First-principles data

Q: What does PBEsol give for ZrRhGa (P-62m)?
A: The bulk elastic modulus is 162 GPa.